Computed values

Zn₂NiO₃ (No. 8) was studied in DFT (PBEsol) (remark: not the ground state), where its mean distance from the Ni site to its 4 nearest neighbours equals 1.928 Å.
ordered Mg₁.₅Cd₀.₅NiTe₃ (No. 6) was studied in DFT (PBE), where its mean distance from the Ni site to its 4 nearest neighbours equals 2.589 Å.